First-principles data

Cs2CoF5 (space group P4/mmm) (element: Co) was studied in PBEsol+U+V, where its mean U_LR equals 5.53 eV, its average metal–ligand intersite Hubbard V from linear response equals 1.31 eV and its PBEsol+U+V d-orbital weight at the VBM equals 20 %.
Within PBEsol+U+V, O'3-sodium nickelate (element: Ni) is found to have a mean U_LR of 9.01 eV, an average metal–ligand intersite Hubbard V from linear response of 1.04 eV and a PBEsol+U+V d-orbital weight at the VBM of 14 %.
Li2NiF5 (space group C2/m) (element: Ni) was studied in PBEsol+U+V, where its mean U_LR equals 7.42 eV, its average metal–ligand intersite Hubbard V from linear response equals 1.08 eV and its PBEsol+U+V d-orbital weight at the VBM equals 7 %.
Mg3NiO4 (space group Pm-3m) (element: Ni) was studied in PBEsol+U+V, where its mean U_LR equals 7.54 eV, its average metal–ligand intersite Hubbard V from linear response equals 0.82 eV and its PBEsol+U+V d-orbital weight at the VBM equals 7 %.